Simulation summary

PET-OMat-S+D3(BJ) (machine-learned potential) run on AgAlTe2 (R-3m) finished: C11 = 66.60 GPa, C12 = 22.18 GPa, C13 = 25.81 GPa, C33 = 177.3 GPa, C44 = -0.72 GPa